DFT results

r2SCAN meta-GGA predicts that the (111) SiO2 surface (Fd-3m, no. 227) (top layer a half-occupied layer of O, then Si) has a specific surface energy of 1.9 J/m². When SiO2 (phase not stated) is measured, the mean surface energy is 0.3 J/m².
r²SCAN+rVV10 gives the (010) K2PdSe2 surface (Immm, no. 71) (top layer Se, then K2Pd) a specific surface energy of 0.6 J/m².
r²SCAN+rVV10 gives the (102) facet of emplectite (BiCuS2) (top layer S, then 2 Cu) a specific surface energy of 0.6 J/m².
r2SCAN meta-GGA gives the (001) surface of Sc5SeS5 (C2/m) (ending in half a plane of S over Sc, S and Sc) a specific surface energy of 0.9 J/m².